compound & symmetry & system & theory & root-mean-square displacement of H along one axis at 298 K by r2SCAN [Å] \\
\hline
lithium tantalum hydride (LiTaH$_{4}$) & I4$_{1}$/amd & element: H & r2SCAN, harmonic & 0.137 \\